DFT results

Compound  Symmetry  System  Functional  Remark  Result  observed
W2Mo  No. 67  -  PBEsol  -  density of electronic states g(E) within roughly 0.2 eV on either side of the Fermi level 0.511 states/eV per atom  -
Pd2GeSi  No. 31  (100) slab, thickness t = 6.9 Å  PET-OMat-S (machine-learned potential)  -  E_surf 1.06 J m⁻²  -
CoSnO3  No. 155  -  rigid-ion Morse (force field)  -  bulk modulus B_0 153 GPa  -
W2Se3Te  No. 12  -  PBE  doubtful: it includes the strain energy of another functional's geometry  formation enthalpy -0.38 eV/atom  -
SiO2  No. 46  N-on-O substitution (N_{O}) (site 3 of 3), 12.5% N doping  r2SCAN+D4  -  total spin magnetic moment of the cell 1 μB; largest atomic spin magnetic moment 0.576 μB  -
GeSi4  No. 8  -  PBE  -  length of lattice vector a 12.96 angstrom; lattice parameter b 3.910 angstrom; lattice parameter c 9.573 angstrom  -
rock-salt ScN  Fm-3m  (001) surface, 11.3 Å film  PET-MAD-S 1.6+D3(BJ) (machine-learned potential)  -  E_surf 1.82 J m⁻²  -
hexagonal ZnTe  No. 186  (10-10) slab, thickness t = 14.8 Å  PBE+D3(BJ)  doubtful: it includes the strain energy of another functional's geometry  E_surf 0.47 J m⁻²  ZnTe (F-43m): surface energy = 0.56 J/m² ((110) face, fracture energy, fracture experiments)
GeSi3  Pmm2  neutral Si vacancy (site 3 of 3), under +1% of biaxial strain in the (100) plane ({110} on the underlying cubic axes), 32-atom cell, Si-rich  PET-OMAD-S (machine-learned potential)  -  ΔE_f 3.08 eV  -
Sn3PtSe8  No. 164  neutral antisite Pt on the Sn sublattice (Pt_{Sn}) (site 2 of 2), calculated in a cell of 36 atoms  B3LYP  -  largest atomic spin magnetic moment 0.000 μB  -
Bi2SSe2  R-3m  sheet, 1 layer  HSE06@PBE  -  E_vac − E_VBM 6.31 eV  -
MnSb2Se4  No. 2  neutral vacancy on the Se sublattice (V_{Se}) (site 4 of 4), calculated in a cell of 28 atoms  rVV10  not the ground state  mean radial displacement of the defect's first coordination shell (positive outward) -0.119 angstrom; maximum displacement of a host atom from its unrelaxed position 0.350 angstrom  -
BeZn3S3Se  P3m1  neutral Se-on-S antisite (site 2 of 3), 32-atom cell, from the pure elements  PBE  doubtful: it includes the strain energy of another functional's geometry  ΔE_f 0.48 eV  -
SnGe3  No. 31  B-on-Ge substitution (B_{Ge}) (next to 4 Ge), 8.33% B doping  LDA  -  length of lattice vector a 4.013 angstrom; lattice parameter b 8.094 angstrom; lattice parameter c 5.734 angstrom; doped-site bond distance d_avg, averaged over the 4 nearest neighbours 2.122 angstrom; volume change per atom -6.417 %  -
CoNi3Ag4Cu8  No. 156  -  PBEsol  -  formation enthalpy 0.18 eV/atom  -
Hf4Sn2SiGeO16  No. 115  -  HSE06@PBE  -  calculated band gap E_g 4.98 eV  -